Computed values

compound, symmetry, case, theory, remark, result
MoTaS₄, P6̄m2, -, RPBE, -, "near-Fermi-level density of states (DOS, window half-width ≈ 0.2 eV) 0.387 states/eV per atom"
PbGe₇, Pmm2, shear strain of +1.5% between the [100] and [010] directions, r²SCAN, -, "near-Fermi-level density of states (DOS, window half-width ≈ 0.2 eV) 0.039 states/eV per atom; strain energy 0.541 meV atom⁻¹; shear stress σs 0.466 GPa"
Ru₂TaTi, P4/mmm, -, GGA-PBE, -, "near-Fermi-level density of states (DOS, window half-width ≈ 0.2 eV) 0.820 states/eV per atom; average band velocity magnitude at EF 3.106 10⁵ m/s; VRH shear modulus G 74.75 GPa; polycrystalline Young's modulus (Hill) 202.4 GPa; elastic modulus C11 331.2 GPa; elastic modulus C12 145.8 GPa"
κ-AlCo₃C, Pm3̄m, -, TPSS, "doubtful: the average over energy may be far from the value at the Fermi level itself, and can even change the other way", "near-Fermi-level density of states (DOS, window half-width ≈ 0.2 eV) 0.530 states/eV per atom"
Si₃CGe₂, Imm2, "[010] axis strained by +2%, remaining dimensions unchanged", PW91, -, "near-Fermi-level density of states (DOS, window half-width ≈ 0.2 eV) 0.087 states/eV per atom"
NaCl-type yttrium monoarsenide, -, at 3 GPa, r²SCAN, -, "near-Fermi-level density of states (DOS, window half-width ≈ 0.2 eV) 0.083 states/eV per atom"
NbW, Cmmm, -, GGA-PBEsol, -, "near-Fermi-level density of states (DOS, window half-width ≈ 0.2 eV) 0.652 states/eV per atom; average band velocity magnitude at EF 7.227 10⁵ m/s"
MoCrN₂, Pmm2, (001) in-plane biaxial strain of +1%, GGA-PBEsol, -, "near-Fermi-level density of states (DOS, window half-width ≈ 0.2 eV) 0.665 states/eV per atom; average band velocity magnitude at EF 3.370 10⁵ m/s"
theta-CuAl₂, -, (001) in-plane biaxial strain of +3%, r²SCAN, "doubtful: the k-mesh, or the interpolation on it, may be too coarse", "near-Fermi-level density of states (DOS, window half-width ≈ 0.2 eV) 0.304 states/eV per atom"
Ru₄NbTi, F4̄3m, -, LDA (VWN), -, "near-Fermi-level density of states (DOS, window half-width ≈ 0.2 eV) 1.136 states/eV per atom"
NiO (nickelous oxide), -, two-dimensional structure, WC, -, "near-Fermi-level density of states (DOS, window half-width ≈ 0.2 eV) 0.693 states/eV per atom; spin polarisation near the Fermi level -37.75 %; largest single-site spin moment (m_max) 0.847 Bohr magnetons"
Cr₂PBr₂I, Pmm2, NM calculation, rev-vdW-DF2, -, "near-Fermi-level density of states (DOS, window half-width ≈ 0.2 eV) 1.317 states/eV per atom; total energy with respect to the ferromagnetically initialized calculation 709.2 meV per Cr atom"
W₂CoTa, F4̄3m, (001) in-plane biaxial strain of +1%, GGA-PBEsol, not the ground state, "near-Fermi-level density of states (DOS, window half-width ≈ 0.2 eV) 0.788 states/eV per atom; average band velocity magnitude at EF 2.769 10⁵ m/s; spin polarisation near the Fermi level 3.62 %; largest single-site spin moment (m_max) 1.232 Bohr magnetons; strain energy 2.880 meV atom⁻¹; direction-averaged in-plane stress σip (positive for tension) 3.278 GPa"
ordered Si₀.₅Ge₀.₁₂₅Sn₀.₃₇₅, P2, -, GGA-PBE, -, "near-Fermi-level density of states (DOS, window half-width ≈ 0.2 eV) 0.033 states/eV per atom"
MgLaTl, P-62m, -, GGA-PBEsol, doubtful, "near-Fermi-level density of states (DOS, window half-width ≈ 0.2 eV) 0.263 states/eV per atom"
Ti2W2RuCu3, I4mm, -, vdW-DF, -, "near-Fermi-level density of states (DOS, window half-width ≈ 0.2 eV) 0.853 states/eV per atom"
rock-salt HfN, Fm-3m, -, WC, -, "near-Fermi-level density of states (DOS, window half-width ≈ 0.2 eV) 0.300 states/eV per atom; average band velocity magnitude at EF 11.04 10⁵ m/s"
Ti₃P₂S₃, P6̄2m, -, GGA-PBE, doubtful, "near-Fermi-level density of states (DOS, window half-width ≈ 0.2 eV) 0.294 states/eV per atom"
HfMoN2, P-6m2, +0.75% shear strain between [11-20] and [0001], GGA-PBEsol, -, "near-Fermi-level density of states (DOS, window half-width ≈ 0.2 eV) 0.278 states/eV per atom; average band velocity magnitude at EF 2.502 10⁵ m/s; strain energy 0.373 meV atom⁻¹; shear stress σs 1.468 GPa"
Mg2AuAg, Fm-3m, "+3% biaxial strain in the (111) plane, other dimensions held", r2SCAN+rVV10, -, "near-Fermi-level density of states (DOS, window half-width ≈ 0.2 eV) 0.256 states/eV per atom; average band velocity magnitude at EF 13.24 10⁵ m/s"
ordered Sn₀.₂₅Ge₀.₇₅, R3m, (112̄0) in-plane biaxial strain of +2%, GGA-PBEsol, -, "near-Fermi-level density of states (DOS, window half-width ≈ 0.2 eV) 0.079 states/eV per atom; strain energy 7.427 meV atom⁻¹; direction-averaged in-plane stress σip (positive for tension) 2.333 GPa"
RhIr, Pmmm, -, WC, -, "near-Fermi-level density of states (DOS, window half-width ≈ 0.2 eV) 1.117 states/eV per atom"
ReWSe₄, P6̄m2, -, GGA-PBEsol, -, "near-Fermi-level density of states (DOS, window half-width ≈ 0.2 eV) 0.554 states/eV per atom; largest single-site spin moment (m_max) 0.001 Bohr magnetons"
Co₃RuGeSi₃, R3, "under biaxial strain of +1.5% in the (0001) plane, other dimensions fixed", GGA-PBEsol, -, "near-Fermi-level density of states (DOS, window half-width ≈ 0.2 eV) 0.639 states/eV per atom; spin polarisation near the Fermi level -44.76 %; largest single-site spin moment (m_max) 0.289 Bohr magnetons"